Crystal & Symmetry & Method & Cell volume per atom [Å³/atom] \\
\hline
Zn4SnGe3N8 & P1 & r²SCAN & 12 \\